With DFT (r2SCAN), we obtain for zircon-type GdVO4 a density of 5.48 g/cm³, an energy above competing phases of -215 meV/atom and a cohesive energy of 6.58 eV/atom. Experiment gives it a density of 5.48 g/cm³ (zircon, single crystal).
Calculations on Cu2MgSiSe3S in Cm with r²SCAN+rVV10 yield a density of 4.48 g/cm³, an energy above competing phases of 25 meV/atom and a cohesive energy of 3.93 eV/atom.
With DFT (r2SCAN), we obtain for Ba3MgNb2O9 in P-3m1 a density of 6.19 g/cm³, an energy above competing phases of -57 meV/atom and a cohesive energy of 6.28 eV/atom. Experimentally, it has a density of 6.211 g/cm³ (hexagonal perovskite, ceramic, X-ray density).
Calculations on Sc5SbSe4 in R-3m with DFT (r2SCAN) yield a density of 5.16 g/cm³, an energy above competing phases of 39 meV/atom, a cohesive energy of 4.94 eV/atom and a states at Fermi level of 0.54 per eV per atom.